F1 Fe1 O47 Si23 (No. 1)
functional: r²SCAN
shear modulus: 39 GPa
Young's modulus: 86 GPa